DFT results

At the WC level, PbZrO3 [#167] (applied [1-100]–[0001] shear of +1.5%) shows an electron effective mass of 0.36 mₑ.

According to GLLB-SC, Pb2Ti4O9F2 [#12] (-1% (010) biaxial strain) has an electron effective mass of 2.09 mₑ.

According to DFT-PBEsol, Ag2AlGaTe4 [#7] has an electron effective mass of 0.07 mₑ.

At the rev-vdW-DF2 level, RbScTe2 [#194] shows an electron effective mass of 0.61 mₑ.

According to rVV10, C7H8N4S [#4] (at p = 2 GPa) has an electron effective mass of 5.46 mₑ.

At the DFT-r2SCAN level, Sr3V2O8 [#5] (+1.6% (001) biaxial strain) (remark: doubtful) shows an electron effective mass of 2.27 mₑ.

According to rev-vdW-DF2, Ge3Cl4Br2 [#164] has an electron effective mass of 0.52 mₑ.

At the r2SCAN+SOC level, CdS [#119] (at the lattice parameters of MnS) shows an electron effective mass of 0.17 mₑ. As measured, unstrained CdS (P63mc) has an electron mass of 0.2 m_e (300 K).

According to DFT-HSE06, hemusite (Cu6SnMoS8) (at p = 4 GPa) has an electron effective mass of 2.09 mₑ.

At the r2SCAN+SOC level, CdAl2O4 [Imma] (+1.5% biaxial strain in the (001) plane) shows an electron effective mass of 0.31 mₑ.

According to DFT (LDA), KPbCoH6 [#8] (remark: doubtful) has an electron effective mass of 0.80 mₑ.

At the DFT-PBEsol level, BaYCuS2Te [#63] shows an electron effective mass of 0.69 mₑ.

At the DFT-PBEsol level, CuFeBr2I2 [#1] shows an electron effective mass of 3.92 mₑ.

At the DFT (LDA) level, Li5PS4Cl2 [#38] shows an electron effective mass of 1.23 mₑ.

At the DFT-PBEsol level, brownmillerite Sr2In2O5 [Ima2] (-1.5% uniaxial strain along [010], other dimensions held) shows an electron effective mass of 0.31 mₑ.

At the r2SCAN+rVV10 level, Ga2B4As3Sb3 [P3m1] shows an electron effective mass of 0.16 mₑ.

According to TASK, BiSF [P3m1] has an electron effective mass of 0.40 mₑ.

According to DFT-HSE06, MgCdIn4Se8 [#160] has an electron effective mass of 0.08 mₑ.

According to DFT-r2SCAN, KScTe2 [#166] has an electron effective mass of 0.66 mₑ.

According to DFT-r2SCAN, CdSiP2 chalcopyrite (-1.6% [110] uniaxial strain) has an electron effective mass of 0.34 mₑ.

According to DFT-HSE06, ordered Ga0.2Al0.8As [#119] (remark: doubtful) has an electron effective mass of 0.31 mₑ.

According to rev-vdW-DF2, ZrSe2O6 [#164] (-1.5% (0001) biaxial strain) has an electron effective mass of 0.92 mₑ.

At the HLE16 level, Cs2Na2HgSb2 [#166] shows an electron effective mass of 0.56 mₑ.

At the PBEsol+U level, AuScO2 [R-3m] (remark: doubtful) shows an electron effective mass of 0.62 mₑ.